r2SCAN+U predicts that NaTl2PuI6 [R3] has a net spin moment of 0.5 μB/atom. r2SCAN meta-GGA predicts that Cu6Au2Ge [P2/m] has a spectral extent of optical hyperbolicity of 0.00 eV and an average interband ε₂ between 800 and 2500 nm of 53.